Crystal & Symmetry & Case & Functional & Remark & Result & experimental value \\
\hline
PtZnAs & F-43m, #216 & - & r2SCAN, for the best-conducting or the mean polarisation & - & lowest plasmon energy (best-conducting or mean polarization) 15.78 eV & - \\
SrCu & Cmcm, #63 & - & PBEsol & - & E_f -0.03 eV atom⁻¹ & - \\
tungsten oxytribromide & C2/m, #12 & - & HSE06 & - & calculated minimum vertical gap between the valence and conduction bands 1.24 eV & - \\
MgNb2O4 & Pnnm, #58 & temperature: 300 & Boltzmann equation in PET-MAD, on a structure that the potential relaxed and DFT didn't & - & relative coherence contribution to the lattice thermal conductivity at 300 K (BTE, machine-learned potential) 1 %; 4ph share of the total scattering rate of heat-carrying phonons at 300 K (phonon BTE with an ML potential) 3 %; mean free path above which phonons carry half of the heat at 300 K (Boltzmann transport, machine-learned potential) 42.6 nm & - \\
PdPt3S4 & Fmmm, #69 & - & r2SCAN & - & mean atomic volume 18.7 Å3/atom & - \\
Th2GeON & I-4m2, #119 & - & r2SCAN & - & E_f -2.18 eV atom⁻¹ & - \\
NaPt2SiP & I4mm, #107 & - & a learned potential, which relaxed it where DFT didn't & - & relaxed volume (MLIP only) 16.22 Å3/atom; MLIP formation energy of the MLIP-relaxed structure -0.490 eV atom⁻¹; ML-potential energy above competing phases at the potential's own optimised structure 138 meV atom⁻¹ & - \\
HfPb9 & P4/mmm, #123 & - & r2SCAN+rVV10 & - & highest Drude plasma frequency along any direction 6.69 eV; plasma frequency spread Δωp (max − min) 2.63 eV & - \\
zuktamrurite (iron diphosphide) & - & - & r2SCAN & - & theoretical density 5.18 g/cm3; energy relative to competing phases -37 meV atom⁻¹; atomization energy per atom 4.25 eV atom⁻¹ & density 5.12 g/cm³ (X-ray) \\
RbKSe & P4/nmm, #129 & - & the Bethe-Salpeter equation (on r2SCAN's bands) & - & BSE binding energy of the lowest singlet exciton 0.395 eV; energy of the first bright exciton relative to the lowest singlet exciton 175 meV; first bright exciton's total oscillator strength 1.42 per nm³; oscillator strength of the first bright exciton along its strongest polarization direction 2.1 per nm³ & - \\
CrVO4-type InPO4 & Cmcm & - & DD-r2SCANH with spin-orbit coupling & - & difference between the lowest direct and fundamental band gaps (E_dir − Eg) in DD-r2SCANH 0.32 eV & - \\
Hg2Ta2O7 pyrochlore & - & - & a learned potential, harmonic, on a structure that the potential relaxed and DFT didn't & - & lowest Γ-point optical phonon frequency from a machine-learned potential (negative if imaginary) 36 cm^-1; highest Γ-point phonon frequency without LO-TO splitting (machine-learning potential) 924 cm^-1; lowest vibrational wavenumber among modes that double the unit cell (machine-learned force field, negative when imaginary) 37 cm^-1; imaginary soft-mode frequency from an ML potential (most negative value, 0 if none) 0 cm^-1; highest phonon frequency from a machine-learned interatomic potential 929 cm^-1; average vibrational frequency calculated with a machine-learned force field 309 cm^-1 & - \\
KSr2Cu2I2 & P-6m2, #187 & - & r2SCAN & - & mean atomic volume 32.6 Å3/atom & - \\
Y8C6I9 & C2/m, #12 & - & r2SCAN+rVV10 & - & calculated electronic band gap 0.00 eV & - \\
double perovskite Ca2ScNbO6 & - & - & G0W0 with spin-orbit coupling & - & calculated electronic band gap 5.42 eV & - \\
copper diselenide & R-3m, #166 & - & PBEsol & - & phonon-limited resistivity along the most conductive direction at 300 K 18.73 micro-ohm cm; ρ_max/ρ_min over crystal directions 1.52; electron-phonon resistivity at 77 K in the Ziman approximation 4.97 micro-ohm cm; phonon-limited TCR at 300 K 0.35 % per K; Drude relaxation time at 300 K 7.7 fs; PBEsol plasma energy 5.12 eV & CuSe2 (phase not stated): plasma energy 5.4 eV (approximate, free-carrier part with interband transitions removed, reflectivity Drude-oscillator fit) \\
Sr2AlSbO6 & R3, #146 & - & HSE06 & - & calculated minimum vertical gap between the valence and conduction bands 5.59 eV; theoretical density 5.21 g/cm3; energy relative to competing phases 93 meV atom⁻¹ & - \\
Lu3GaZr2F20 & Pmn2_1, #31 & - & r2SCAN & without LO-TO splitting & maximum zone-center phonon frequency (no LO-TO splitting) 636 cm^-1 & - \\
CoRh2Zn & Pmc2_1, #26 & - & r2SCAN & - & theoretical density 10.50 g/cm3; energy relative to competing phases 9 meV atom⁻¹; atomization energy per atom 4.48 eV atom⁻¹; electronic DOS g(EF) 0.47 per eV per atom & - \\
NaCaGdF6 & P3, #143 & - & r2SCAN & - & theoretical density 4.97 g/cm3; energy relative to competing phases -6 meV atom⁻¹; atomization energy per atom 5.44 eV atom⁻¹ & - \\
YRhH3 & Pm-3m, #221 & - & r2SCAN & - & net magnetic moment μ 0.00 Bohr magnetons per atom & - \\
Zr2ReTc3 & R-3m, #166 & - & anisotropic Eliashberg theory in r2SCAN & - & Tc (anisotropic Eliashberg, r2SCAN) 21.3 K & - \\
Na2NiSe2 & Cmc2_1, #36 & - & DD-r2SCANH with spin-orbit coupling & - & calculated electronic band gap 1.94 eV & - \\
NaInS2 & Pmc21 & - & HSE06+D3 & - & calculated electronic band gap 2.85 eV & NaInS2 (R-3m): band gap 2.3 eV \\